* NbPdSi (Pnma), (110) surface, 4.9 Å film: r²SCAN mean distance to the nearest neighbour 2.455 Å, distance between the film's outermost nuclei 3.703 Å, shortest distance between two atoms 2.364 Å
* GaInS3 (#169), Ge-on-Ga substitution (Ge_{Ga}), 1 in 6: PET-OMAD-S (machine-learned potential) substitution energy 1.36 eV
* GaIn6PAs6 (#1), neutral vacant In site (Va_{In}) (site 4 of 6), 42-atom cell: LDA net spin moment of the cell 1.063 μB, largest spin moment on one atom 0.537 μB
* PuOF (#129): PBEsol net magnetic moment 1.67 μB/atom